Simulation summary

Ga4Au3Ca2Sb (P-4m2, No. 115), 121Sb Mössbauer spectrum
functional: r²SCAN
δ(Sb) relative to InSb: -1.58 mm/s
signed quadrupole coupling constant (QCC) of Sb: 8.19 mm/s
V_zz(Sb): -18.7 ×10²¹ V/m²
EFG asymmetry (Sb): 0.00

KSbSeS (P-1, No. 2), 121Sb Mössbauer spectrum
functional: r2SCAN+rVV10
δ(Sb) relative to InSb: -4.34 mm/s
signed quadrupole coupling constant (QCC) of Sb: 10.11 mm/s
V_zz(Sb): -23.1 ×10²¹ V/m²
EFG asymmetry (Sb): 0.75

TaSb (P4/nmm, No. 129), 121Sb Mössbauer spectrum
functional: r2SCAN+rVV10
δ(Sb) relative to InSb: 0.02 mm/s
signed quadrupole coupling constant (QCC) of Sb: -2.91 mm/s
V_zz(Sb): 6.65 ×10²¹ V/m²
EFG asymmetry (Sb): 0.00

Sc3SbN2 (P6_3/mmc, No. 194), 121Sb Mössbauer spectrum
functional: r²SCAN
δ(Sb) relative to InSb: -0.27 mm/s
signed quadrupole coupling constant (QCC) of Sb: 12.33 mm/s
V_zz(Sb): -28.1 ×10²¹ V/m²
EFG asymmetry (Sb): 0.00

Rb2FeSbF6 (I4/mmm), 121Sb Mössbauer spectrum
functional: r²SCAN
δ(Sb) relative to InSb: -8.47 mm/s
signed quadrupole coupling constant (QCC) of Sb: 32.13 mm/s
V_zz(Sb): -73.3 ×10²¹ V/m²
EFG asymmetry (Sb): 0.01

hexagonal antiperovskite Ba3SbN, 121Sb Mössbauer spectrum
functional: r2SCAN+rVV10
δ(Sb) relative to InSb: 1.21 mm/s
signed quadrupole coupling constant (QCC) of Sb: -1.56 mm/s
V_zz(Sb): 3.55 ×10²¹ V/m²
EFG asymmetry (Sb): 0.00

HfCaKSbO6 (F-43m, No. 216), 121Sb Mössbauer spectrum
functional: r²SCAN
δ(Sb) relative to InSb: 9.20 mm/s
signed quadrupole coupling constant (QCC) of Sb: 0.00 mm/s

AlSbO3 (P2_12_12_1, No. 19), 121Sb Mössbauer spectrum
functional: r2SCAN+rVV10
δ(Sb) relative to InSb: -3.16 mm/s
signed quadrupole coupling constant (QCC) of Sb: 19.03 mm/s
V_zz(Sb): -43.4 ×10²¹ V/m²
EFG asymmetry (Sb): 0.56

Ba4SbP (P4/mmm, No. 123), 121Sb Mössbauer spectrum
functional: r2SCAN+rVV10
δ(Sb) relative to InSb: 1.22 mm/s
signed quadrupole coupling constant (QCC) of Sb: 0.30 mm/s
V_zz(Sb): -0.68 ×10²¹ V/m²
EFG asymmetry (Sb): 0.00

InPt2Sb (P-6m2, No. 187), 121Sb Mössbauer spectrum
functional: r²SCAN
δ(Sb) relative to InSb: 0.04 mm/s
signed quadrupole coupling constant (QCC) of Sb: -0.67 mm/s
V_zz(Sb): 1.53 ×10²¹ V/m²
EFG asymmetry (Sb): 0.00

Ti5AlSb2 (I4/mcm), 121Sb Mössbauer spectrum
functional: r²SCAN
δ(Sb) relative to InSb: 2.25 mm/s
signed quadrupole coupling constant (QCC) of Sb: -5.39 mm/s
V_zz(Sb): 12.3 ×10²¹ V/m²
EFG asymmetry (Sb): 0.84

Bi2Sr6SbI3 (C2/m, No. 12), 121Sb Mössbauer spectrum
functional: r2SCAN+rVV10
δ(Sb) relative to InSb: 1.53 mm/s
signed quadrupole coupling constant (QCC) of Sb: -2.50 mm/s
V_zz(Sb): 5.70 ×10²¹ V/m²
EFG asymmetry (Sb): 0.00

SnPd6Sb (P4/mmm, No. 123), 121Sb Mössbauer spectrum
functional: r²SCAN
δ(Sb) relative to InSb: 0.61 mm/s
signed quadrupole coupling constant (QCC) of Sb: -1.24 mm/s
V_zz(Sb): 2.84 ×10²¹ V/m²
EFG asymmetry (Sb): 0.00

Au2RhBa8Sb (P2/m, No. 10), 121Sb Mössbauer spectrum
functional: r²SCAN
δ(Sb) relative to InSb: 0.75 mm/s
signed quadrupole coupling constant (QCC) of Sb: -2.47 mm/s
V_zz(Sb): 5.64 ×10²¹ V/m²
EFG asymmetry (Sb): 0.44

GaTi8Sb2 (C2/m, No. 12), 121Sb Mössbauer spectrum
functional: r²SCAN
δ(Sb) relative to InSb: 1.91 mm/s
signed quadrupole coupling constant (QCC) of Sb: -2.67 mm/s
V_zz(Sb): 6.10 ×10²¹ V/m²
EFG asymmetry (Sb): 0.24

Ni6SbSe2 (I4mm, No. 107), 121Sb Mössbauer spectrum
functional: r²SCAN
δ(Sb) relative to InSb: 3.44 mm/s
signed quadrupole coupling constant (QCC) of Sb: -0.19 mm/s
V_zz(Sb): 0.43 ×10²¹ V/m²
EFG asymmetry (Sb): 0.00

Sc4SbAs2Se (P2/m), 121Sb Mössbauer spectrum
functional: r²SCAN
δ(Sb) relative to InSb: 1.40 mm/s
signed quadrupole coupling constant (QCC) of Sb: -0.44 mm/s
V_zz(Sb): 1.01 ×10²¹ V/m²
EFG asymmetry (Sb): 0.50

Ti4C3Sb (P6_3/mmc, No. 194), 121Sb Mössbauer spectrum
functional: r²SCAN
δ(Sb) relative to InSb: -0.10 mm/s
signed quadrupole coupling constant (QCC) of Sb: 11.85 mm/s
V_zz(Sb): -27.0 ×10²¹ V/m²
EFG asymmetry (Sb): 0.00

half-Heusler FeNbSb, 121Sb Mössbauer spectrum
functional: r²SCAN
δ(Sb) relative to InSb: 3.19 mm/s
signed quadrupole coupling constant (QCC) of Sb: 0.00 mm/s

ZnAg6Sb (P4/mmm, No. 123), 121Sb Mössbauer spectrum
functional: r²SCAN
δ(Sb) relative to InSb: -1.34 mm/s
signed quadrupole coupling constant (QCC) of Sb: 3.92 mm/s
V_zz(Sb): -8.95 ×10²¹ V/m²
EFG asymmetry (Sb): 0.00

Rh3Sr2Sb2 (C2/m, No. 12), 121Sb Mössbauer spectrum
functional: r²SCAN
δ(Sb) relative to InSb: 1.86 mm/s
signed quadrupole coupling constant (QCC) of Sb: -1.66 mm/s
V_zz(Sb): 3.78 ×10²¹ V/m²
EFG asymmetry (Sb): 0.64

Sr5Sb3Br (P6_3/mcm, No. 193), 121Sb Mössbauer spectrum
functional: r2SCAN+rVV10
δ(Sb) relative to InSb: 1.39 mm/s
signed quadrupole coupling constant (QCC) of Sb: 3.56 mm/s
V_zz(Sb): -8.13 ×10²¹ V/m²
EFG asymmetry (Sb): 0.07

TaSbS4 (P2/m), 121Sb Mössbauer spectrum
functional: r2SCAN+rVV10
δ(Sb) relative to InSb: -6.07 mm/s
signed quadrupole coupling constant (QCC) of Sb: -1.83 mm/s
V_zz(Sb): 4.16 ×10²¹ V/m²
EFG asymmetry (Sb): 0.37

Ni9ScSb2 (P4/mmm, No. 123), 121Sb Mössbauer spectrum
functional: r²SCAN
δ(Sb) relative to InSb: 2.97 mm/s
signed quadrupole coupling constant (QCC) of Sb: -0.62 mm/s
V_zz(Sb): 1.42 ×10²¹ V/m²
EFG asymmetry (Sb): 0.00